DFT results

## Al₂HfSc₉ (P4/mmm, tetragonal), neutral missing Al atom, 24-atom supercell
r2SCAN meta-GGA results
average outward movement of the atoms coordinating the defect site: 0.054 Å
maximum host-atom displacement: 0.086 Å